Computed values

* Ag2NiCr2S6 [C2/m, No. 12]: r2SCAN electron effective mass m* 1.50 m_e
* SrV2(PO4)2·2H2O [C2/m, No. 12]: r²SCAN+U electron effective mass m* 0.52 m_e
* disilver dimolybdate [C2/m, No. 12]: r2SCAN electron effective mass m* 2.00 m_e
* C15H12Cl2O2 [P-1]: r²SCAN+rVV10 electron effective mass m* 11.00 m_e
* Li2PbThTe4 [P2/m, No. 10]: r²SCAN+rVV10 electron effective mass m* 0.70 m_e
* colquiriite-type LiCaGaF6: r2SCAN electron effective mass m* 0.63 m_e
* Ho2HfS5 [Pnma, No. 62]: r2SCAN electron effective mass m* 0.72 m_e
* La3YSe6 [P21/c, No. 14]: r²SCAN+rVV10 electron effective mass m* 1.80 m_e
* SrPbGa4O8 [Imm2, No. 44]: r2SCAN electron effective mass m* 1.10 m_e
* Rb3Nb3O6(BO3)2 [P31m]: r2SCAN electron effective mass m* 0.83 m_e
* Co3NbO8 [Cc]: r²SCAN+U electron effective mass m* 7.10 m_e
* Sr2NpTiO6 [C2/m]: r2SCAN electron effective mass m* 2.50 m_e
* CsZn4As3 [P4/mmm, No. 123]: r2SCAN electron effective mass m* 0.22 m_e
* barium zinc germanate [P63, No. 173]: r2SCAN electron effective mass m* 0.40 m_e
* Ba3P2 [P-3m1]: r²SCAN+rVV10 electron effective mass m* 0.41 m_e
* GdSeCl [Pmmn]: r²SCAN+rVV10 electron effective mass m* 6.10 m_e